Computed values

With DFT-r2SCAN, we obtain for the potassium silver tungsten oxide K3AgW2O8 (space group C2/c, #15) a calculated band gap of 3.75 eV.

With DFT-r2SCAN, we obtain for intermetallic LaY2Ni2 (space group Cmmm, #65) a calculated band gap of 0.00 eV.

With DFT-PBE, we obtain for Cl4IK3 (space group P-3m1, #164) an energy of formation of -1.55 eV/atom.

Calculations on wolframite-type scandium tantalate with GW (G0W0@r2SCAN) yield a calculated band gap of 6.36 eV.

Calculations on B3Be2O24P7 (space group C222, #21) with DFT-r2SCAN yield an electronic permittivity of 2.15.

With HSE06, of the electrons alone, at long wavelengths, we obtain for AsPZn (space group P2_1, #4) a birefringence of 0.164 and a refractive index of 2.920.

With DFT-HSE06, we obtain for BaGaO7YZn3 (space group P6_3mc, #186) a calculated band gap of 4.06 eV.

With r2SCAN+rVV10, from the optical spectrum, we obtain for the bismuth thorium selenide BiThSe (space group P4/nmm, #129) a plasma energy of the free electrons of 4.77 eV.